[r²SCAN] Hf3ZrN4 (space group P63/mmc, no. 194), Br_i center: change in total magnetization of the cell upon insertion of one Br atom = 0.00 μB